Compound, Space group, System, Method, Remark, ΔE_sub [eV]
HfSe3, P21/m, "Ce substituting for Hf, 1 in 8", TM, doubtful: it includes the strain energy of another functional's geometry, -0.66
InPd3, "Pm-3m, cubic", "Fe incorporated on the In sublattice (Fe_In), 1 in every 8 substituted", DFT-HSE06, doubtful: it includes the strain energy of another functional's geometry, 1.15
TiSe, "P-6m2, hexagonal", "I incorporated on the Se sublattice (I_Se), 1 in every 18 substituted", DFT-r2SCAN, -, 2.57
Al4IrEuSi2, "P4/mmm, tetragonal", "Ni incorporated on the Ir sublattice (Ni_Ir), 1 in every 4 substituted", MACE-MPA-0 (machine-learned potential), -, 1.12
AlB6N7, "C2, monoclinic", "Ga incorporated on the B sublattice (Ga_B) (site 3 of 3), 1 in every 24 substituted", DFT-r2SCAN, -, 3.18
Nb2Ba2O7, "Cmc2_1, orthorhombic", "Zr incorporated on the Nb sublattice (Zr_Nb) (6-fold site), 1 in every 8 substituted", DFT-HSE06, -, 1.16
Nb4Ta2As3P3, "C2, monoclinic", "Sb incorporated on the P sublattice (Sb_P) (next to 3 Nb and 3 Ta), 1 in every 9 substituted", SG4, doubtful: it includes the strain energy of another functional's geometry, 2.51
In3Sr5, "Fmmm, orthorhombic", "Cd incorporated on the In sublattice (Cd_In) (site 1 of 3), 1 in every 12 substituted", r²SCAN+rVV10, -, 0.70
pyrite-type PtN2, -, "Ga incorporated on the N sublattice (Ga_N), 1 in every 16 substituted", rVV10, doubtful: it includes the strain energy of another functional's geometry, 3.11
LaPtPdIn, P-6m2, "Au substituting for Pt, 1 in 8", SevenNet-0 (machine-learned potential), -, 0.42
MgCdIn4O8, C2/m, "Ge substituting for In (6-fold site), 1 in 8", DFT-PBEsol, -, 0.17
BiCu4Mg, "F-43m, cubic", "Mn incorporated on the Cu sublattice (Mn_Cu), 1 in every 16 substituted", PET-OMat-S (machine-learned potential), -, 0.64
AlV3Nb2, "R-3m, rhombohedral", "Mo incorporated on the vanadium sublattice (Mo_V), 1 in every 12 substituted", DFT-PBEsol, -, -0.19
Sn2CdPbSe4, "P-1, triclinic", "Al incorporated on the Pb sublattice (Al_Pb), 1 in every 4 substituted", DFT-HSE06, -, 0.13
Zn3Cd3Se5Te, "P3m1, trigonal", "I incorporated on the Se sublattice (I_Se) (site 2 of 5), 1 in every 15 substituted", optB86b-vdW, doubtful: it includes the strain energy of another functional's geometry, 0.80
Ga9ScY2, "P4/mmm, tetragonal", "Ti incorporated on the Y sublattice (Ti_Y), 1 in every 4 substituted", SevenNet-l3i5 (machine-learned potential), -, 0.95
CuPS3, "P4_2/mnm, tetragonal", "Te incorporated on the S sublattice (Te_S) (2-fold site), 1 in every 24 substituted", PBEsol+D3(BJ), doubtful: it includes the strain energy of another functional's geometry, 1.22
FeLaCa2O6, "R-3, rhombohedral", "Co incorporated on the Fe sublattice (Co_Fe), 1 in every 4 substituted", DFT-PBEsol, not the ground state, 1.85
NbRhCuIn, F-43m, "V substituting for Nb, 1 in 8", vdW-DF2, doubtful: it includes the strain energy of another functional's geometry, 0.53
Cu3Au-type Cu3Pt, -, "Zr incorporated on the Cu sublattice (Zr_Cu), 1 in every 24 substituted", BEEF-vdW, doubtful: it includes the strain energy of another functional's geometry, -1.64
Zn3AuRhIrZr3, "P3, trigonal", "Fe incorporated on the Ir sublattice (Fe_Ir), 1 in every 6 substituted", DFT-r2SCAN, -, 2.29
AuLaBaTe3, "Cmcm, orthorhombic", "Co incorporated on the Au sublattice (Co_Au), 1 in every 6 substituted", DFT-HSE06, doubtful: it includes the strain energy of another functional's geometry, -0.13
B2 VRu, Pm-3m, "Ca substituting for V, 1 in 16", DFT-PBEsol, -, 1.51
alpha-AlAgO2, -, "Pt incorporated on the Ag sublattice (Pt_Ag), 1 in every 7 substituted", DFT-r2SCAN, -, 0.78